Simulation summary

At the TPSS level, Hf<sub>2</sub>CBi (space group P6<sub>3</sub>/mmc) shows a volume of 18.1 Å³ per atom.
According to DFT-LDA, NbAg3 (space group P4/nmm) has a volume of 16.3 Å³ per atom.